MgCd5S2Te4 (P3m1) / optB88-vdW (remark: doubtful: the cell isn't fully relaxed) / volume: 32.6 Å³ per atom
trigonal WHfSi2C4 (P3m1) / r2SCAN+SOC / volume: 12.3 Å³ per atom
tetragonal GaZnMg4 (P4/mmm) / rev-vdW-DF2 / volume: 19.8 Å³ per atom
cubic In2CaO4 (Fd-3m) / SevenNet-0 (machine-learned potential) / volume: 14.8 Å³ per atom